FePt₂Ni (P4/mmm), -1.5% uniaxial strain along [001] by EAM (force field) => lowest optical phonon at the zone centre (negative if imaginary) 102.1 cm⁻¹
Ta₂W₂Ag (I4/mmm) by DFT-r2SCAN => lowest optical phonon at the zone centre (negative if imaginary) 96.80 cm⁻¹